Within r2SCAN meta-GGA, Ba2 Cu1 In1 S4 (space group P2₁/c) is found to have a formation energy of -1.5 eV per atom. Cr1 F3 (space group P2₁/c) was studied in r²SCAN+U, where its formation energy equals -3.0 eV per atom. Experiment gives Cr1 F3 (R-3c) a formation enthalpy of -277 kcal/mol, or -3 eV/atom (298 K). Ru2AgGe (space group P63/mmc) was studied in r2SCAN meta-GGA, where its formation energy equals 0.2 eV per atom. Within r²SCAN+rVV10, CuSeS3 (space group P21) is found to have a formation energy of -0.1 eV per atom. C2 Nb7 (space group Pmn2₁) was studied in r2SCAN meta-GGA, where its formation energy equals -0.4 eV per atom. Within r2SCAN meta-GGA, Mn1 N4 Ni1 Ti2 (space group Pmmn) is found to have a formation energy of -1.1 eV per atom. F8 Se1 Si1 (space group P-1) was studied in r²SCAN+rVV10, where its formation energy equals -2.6 eV per atom. C1 S2 V2 (space group R-3m) was studied in r2SCAN meta-GGA, where its formation energy equals -0.8 eV per atom. MoNi3As3 (space group Pbam) was studied in r2SCAN meta-GGA, where its formation energy equals -0.3 eV per atom. Within r2SCAN meta-GGA, Ge1 N4 Zn2 Zr1 (space group Pm) is found to have a formation energy of -0.7 eV per atom. Mo2 O4 Sr1 (space group P1) was studied in r2SCAN meta-GGA, where its formation energy equals -2.3 eV per atom. Pt2 Te5 Y2 (space group C2/m) was studied in r²SCAN+rVV10, where its formation energy equals -1.0 eV per atom. Cr2 Pd1 Se4 (space group C2/m) was studied in r²SCAN+rVV10, where its formation energy equals -0.7 eV per atom. N11 Si6 Y3 (space group P4bm) was studied in r2SCAN meta-GGA, where its formation energy equals -1.5 eV per atom. MnZrO3 (space group Ibca) was studied in r²SCAN+U, where its formation energy equals -3.1 eV per atom. O6 V2 Zr1 (space group Pnma) was studied in r²SCAN+U, where its formation energy equals -2.9 eV per atom.